DFT results

Q: What does r2SCAN-D4//ωB97X-D3(BJ) give for electron-impact ion-pair formation from gas-phase ZrCl₄(C₂H₄) producing ZrCl₄⁻ and C₂H₄⁺ (remark: not checked against measurements)?
A: The 0 K thermochemical limit for the reaction is 8.84 eV.

Task: estimate the CCSD(T)//ωB97X-D3(BJ) result for e + Nb(O)H → O + NbH+ + 2e (dissociative ionization, gas phase) (remark: not checked against measurements; a large triples correction).
Answer: 0 K thermochemical limit for the reaction 14.81 eV

Task: estimate the PBE0-D3(BJ)//ωB97X-D3(BJ) result for the gas-phase dissociative ionization e⁻ + Pd(O2CH) → Pd⁺ + O2CH + 2 e⁻ (remark: not checked against measurements).
Answer: 0 K thermochemical limit for the reaction 11.19 eV

Q: What does B2GP-PLYP-D3(BJ)//ωB97X-D3(BJ) give for the dissociative (e,2e) ionization of gas-phase W(CO)₂(NO) to CO⁺ and neutral W(CO)(NO) (remark: not checked against measurements; spin-contaminated)?
A: The 0 K thermochemical limit for the reaction is 16.53 eV.

Task: estimate the CCSD(T)//ωB97X-D3(BJ) result for the InCl(NH₂)⁺ + NH₂⁻ channel in the electron-impact ion-pair dissociation of gas-phase InCl(NH₂)₂ (remark: not checked against measurements).
Answer: 0 K thermochemical limit for the reaction 9.76 eV

Q: What does CCSD(T)//ωB97X-D3(BJ) give for the gas-phase dissociative electron attachment e⁻ + SnMe(OH)2 → Sn(OH)2⁻ + CH3 (remark: not checked against measurements)?
A: The 0 K thermochemical limit for the reaction is 0.21 eV.

Q: What does ωB97M-V//ωB97X-D3(BJ) give for the gas-phase dissociative electron attachment e⁻ + Ni(OMe) → Ni⁻ + OCH3 (remark: not checked against measurements)?
A: The 0 K thermochemical limit for the reaction is 1.72 eV.

Task: estimate the CCSD(T)//ωB97X-D3(BJ) result for the gas-phase dissociative ionization e⁻ + SiF2(NHMe) → SiF2 + NHMe⁺ (rearranged) + 2 e⁻ (remark: not checked against measurements).
Answer: 0 K thermochemical limit for the reaction 8.23 eV

Q: What does r2SCAN-D4//ωB97X-D3(BJ) give for the gas-phase dissociative electron attachment e⁻ + FeH(CO)4 → FeH(CO)3⁻ + CO (remark: not checked against measurements; the double hybrid and the other functionals disagree; a ground state's spin is unsure)?
A: The 0 K thermochemical limit for the reaction is -0.27 eV.

Task: estimate the B2GP-PLYP-D3(BJ)//ωB97X-D3(BJ) result for the dissociative (e,2e) ionization of gas-phase Ta(SH)₂ to SH⁺ and neutral Ta(SH) (remark: not checked against measurements; a ground state's spin is unsure; spin-contaminated).
Answer: 0 K thermochemical limit for the reaction 14.34 eV

Task: estimate the r2SCAN-D4//ωB97X-D3(BJ) result for the gas-phase EI fragmentation TiH₃(SH) + e⁻ → [TiH₃]⁺ (rearrangement ion) + SH + 2e⁻ (remark: not checked against measurements).
Answer: 0 K thermochemical limit for the reaction 10.65 eV

Task: estimate the PBE0-D3(BJ)//ωB97X-D3(BJ) result for the CuF-loss channel in gas-phase electron ionization of (CuF)2 yielding CuF⁺ and 2 electrons (remark: not checked against measurements).
Answer: 0 K thermochemical limit for the reaction 12.12 eV

Q: What does ωB97M-V//ωB97X-D3(BJ) give for the SH⁺ + SH⁻ channel in electron-impact dissociation of gas-phase H₂S₂ (parent molecule: disulfane) (remark: not checked against measurements)?
A: The 0 K thermochemical limit for the reaction is 10.84 eV.

Q: What does CCSD(T)//ωB97X-D3(BJ) give for the dissociative (e,2e) ionization of gas-phase Ni(CO)₂(PH₃) to PH₃⁺ and neutral Ni(CO)₂ (remark: not checked against measurements; some of this molecule's thresholds have a large triples correction)?
A: The 0 K thermochemical limit for the reaction is 11.03 eV.

Q: What does B2GP-PLYP-D3(BJ)//ωB97X-D3(BJ) give for the gas-phase dissociative electron attachment e⁻ + Ta(NtBu)(NEt2) → Ta(NtBu)⁻ + NEt2 (remark: not checked against measurements; spin-contaminated)?
A: The 0 K thermochemical limit for the reaction is 3.66 eV.

Q: What does r2SCAN-D4//ωB97X-D3(BJ) give for the gas-phase dissociative electron attachment e⁻ + GeEtCl3 → GeEtCl2 + Cl⁻ (remark: not checked against measurements)?
A: The 0 K thermochemical limit for the reaction is 0.36 eV.